Calculated properties

rev-vdW-DF2 run on CHOH adsorbed on Mo(110) precovered with 2.3 (EtCp) per nm², 1.75 nm² cell finished: shortest bond from adsorbate C to surface Mo = 2.10 Å, shortest bond from adsorbate H to surface Mo = 2.09 Å, shortest bond from adsorbate O to surface Mo = 2.32 Å, C-H bond length within the adsorbate = 1.15 Å, C-O bond length within the adsorbate = 1.48 Å, O-H bond length within the adsorbate = 0.98 Å